DFT results

With r2SCAN+D3(BJ), we obtain for an arsenic dopant on a sulfur site (site 3 of 7) in ordered SnS<sub>1.75</sub>Se<sub>0.25</sub> (Cm) (14.3% As-doped) a calculated gap between the highest occupied and lowest unoccupied levels of 0.000 eV.

Calculations on a neutral H interstitial in C (Fmmm) (48-atom cell) with GFN1-xTB (tight binding) yield a calculated gap between the highest occupied and lowest unoccupied levels of 0.000 eV.

Calculations on selenium (P3<sub>1</sub>21) (with -0.8% equibiaxial strain applied parallel to (0001)) with DFT-LDA yield a calculated gap between the highest occupied and lowest unoccupied levels of 0.064 eV.

Calculations on neutral lithium in an interstitial position in B3 beryllium selenide (periodic cell with 32 atoms) with PBE0 yield a calculated gap between the highest occupied and lowest unoccupied levels of 0.000 eV.

With GGA-PBEsol, we obtain for Sn substituting for Sb in a sheet of MnBiSbTe4 (1 in 4) a calculated gap between the highest occupied and lowest unoccupied levels of 0.000 eV.

With HSE, we obtain for Sn substituting for P (site 2 of 2) in Al4P3As (Amm2) (1 in 18) a calculated gap between the highest occupied and lowest unoccupied levels of 0.689 eV, a total magnetic moment per cell of 1 μB and a highest spin moment of any atom of 0.316 μB.

With DFT-LDA, we obtain for a bismuth dopant on a silicon site in ordered Ge<sub>0.875</sub>Si<sub>0.125</sub> (P3m1) (1 in every 4 substituted) a calculated gap between the highest occupied and lowest unoccupied levels of 0.000 eV.

With GGA-PBEsol, we obtain for ordered Ba<sub>0.5</sub>Sr<sub>0.5</sub>AlAs (Pm) a calculated gap between the highest occupied and lowest unoccupied levels of 0.000 eV.

Calculations on C substituting for N (4-fold site) in Zr3N2O3 (Cmc21) (12.5% C) with GGA-PBE (remark: doubtful) yield a calculated gap between the highest occupied and lowest unoccupied levels of 0.494 eV.

Calculations on a cadmium dopant on a silver site in SnAg<sub>2</sub>BaSe<sub>4</sub> (I222) (12.5% Cd-doped) with GGA-PBE yield a calculated gap between the highest occupied and lowest unoccupied levels of 0.000 eV.

With GGA-PBEsol, we obtain for Ga<sub>2</sub>AlInAs<sub>2</sub>BiSb (Pm) a calculated gap between the highest occupied and lowest unoccupied levels of 0.019 eV.

Calculations on an antimony dopant on a germanium site (site 1 of 12) in Ge<sub>6</sub>Si (P1) (1 in every 24 substituted) with GFN1-xTB (tight binding) yield a calculated gap between the highest occupied and lowest unoccupied levels of 0.000 eV.

With r²SCAN, we obtain for a neutral tungsten-site vacancy (site 2 of 2) in ordered W<sub>0.75</sub>Mo<sub>0.25</sub>S<sub>2</sub> (P-6m2) (periodic cell with 48 atoms) a calculated gap between the highest occupied and lowest unoccupied levels of 0.000 eV.

With DFT-LDA, we obtain for an arsenic dopant on an oxygen site in a sheet of tin monoxide (25% As-doped) a calculated gap between the highest occupied and lowest unoccupied levels of 0.000 eV.

Calculations on a nitrogen dopant on a carbon site (next to 1 Si and 3 Ti) in TiSi<sub>2</sub>C<sub>3</sub> (P6<sub>3</sub>mc) (16.7% N-doped) with TPSS yield a calculated gap between the highest occupied and lowest unoccupied levels of 0.000 eV.

Calculations on triclinic Cd₃SSeTe (No. 1) with PBEsol+D3 yield a calculated gap between the highest occupied and lowest unoccupied levels of 0.000 eV.

Calculations on a phosphorus dopant on a sulfur site in copper(I) sulfide (Cmcm) (1 in every 8 substituted) with r²SCAN yield a calculated gap between the highest occupied and lowest unoccupied levels of 0.000 eV.

Calculations on a neutral zinc-site vacancy (site 1 of 3) in ordered Zn<sub>1.5</sub>Cd<sub>0.5</sub>SnO<sub>4</sub> (Pm) (periodic cell with 28 atoms) with GGA-PBEsol yield a calculated gap between the highest occupied and lowest unoccupied levels of 0.000 eV.

Calculations on a neutral selenium-site vacancy (next to 3 Ti) in SnTiS<sub>2</sub>Se<sub>2</sub> (P3m1) (periodic cell with 24 atoms) with B3LYP yield a calculated gap between the highest occupied and lowest unoccupied levels of 0.000 eV, a total magnetic moment per cell of 2 μB and a highest spin moment of any atom of 0.613 μB.

Calculations on BiSbSeTe<sub>2</sub> (P1) with GGA-PBEsol yield a calculated gap between the highest occupied and lowest unoccupied levels of 0.087 eV.

With GGA-PBE, we obtain for a neutral aluminum-site vacancy in AlIn<sub>2</sub>As<sub>2</sub>Sb (Imm2) (periodic cell with 30 atoms) (remark: doubtful: the moment doesn't fit the electron count, so bands are partly filled on this k-mesh) a calculated gap between the highest occupied and lowest unoccupied levels of 0.000 eV.

With r²SCAN, we obtain for a neutral indium-on-scandium antisite defect in AlScIn<sub>2</sub>O<sub>4</sub> (P-3m1) (periodic cell with 32 atoms) a calculated gap between the highest occupied and lowest unoccupied levels of 0.000 eV.

With r2SCAN+D3(BJ), we obtain for Ge substituting for In (site 2 of 3) in In3GaSe4 (P3m1) (16.7% Ge) a calculated gap between the highest occupied and lowest unoccupied levels of 0.000 eV.

With DFT-LDA, we obtain for ordered PbS<sub>0.5</sub>Se<sub>0.5</sub> (P4mm) a calculated gap between the highest occupied and lowest unoccupied levels of 0.103 eV.

Calculations on a nitrogen dopant on an oxygen site (site 2 of 3) in Zr<sub>3</sub>GeO<sub>8</sub> (Cmmm) (1 in every 16 substituted) with HSE06@PBE yield a calculated gap between the highest occupied and lowest unoccupied levels of 2.508 eV, a total magnetic moment per cell of 1 μB and a highest spin moment of any atom of 0.283 μB.

With GGA-PBEsol, we obtain for Co<sub>3</sub>IrGeSi<sub>3</sub> (R3) a calculated gap between the highest occupied and lowest unoccupied levels of 0.000 eV.

Calculations on N substituting for O (site 3 of 3) in a sheet of SbAsO4 (1 in 16) with HSE06@PBE yield a calculated gap between the highest occupied and lowest unoccupied levels of 2.598 eV, a total magnetic moment per cell of 1 μB and a highest spin moment of any atom of 0.295 μB.

Calculations on a neutral Ge vacancy (next to 2 Si and 2 Sn) in SnSi3Ge4 (I212121) (32-atom cell) with GFN1-xTB (tight binding) yield a calculated gap between the highest occupied and lowest unoccupied levels of 0.000 eV.

Calculations on Ga substituting for Ge (next to 1 Ge and 3 Si) in Ge2Si5 (R-3m) (25% Ga) with GGA-PBE yield a calculated gap between the highest occupied and lowest unoccupied levels of 0.000 eV.

Calculations on a neutral silicon-site vacancy (site 8 of 9) in ordered Sn<sub>0.1</sub>Si<sub>0.9</sub> (Cm) (periodic cell with 30 atoms) with HSE (remark: doubtful: the moment doesn't fit the electron count, so bands are partly filled on this k-mesh) yield a calculated gap between the highest occupied and lowest unoccupied levels of 0.000 eV, a total magnetic moment per cell of 0.752 μB and a highest spin moment of any atom of 0.193 μB.

Calculations on a neutral phosphorus-on-aluminum antisite defect in ordered Ga<sub>0.5</sub>Al<sub>0.5</sub>P (P-4m2) (periodic cell with 32 atoms) with DFT-LDA yield a calculated gap between the highest occupied and lowest unoccupied levels of 0.101 eV.

Calculations on a neutral Sr interstitial in SrGe2 (P-3m1) (27-atom cell) with PBE+D3(BJ) yield a calculated gap between the highest occupied and lowest unoccupied levels of 0.000 eV.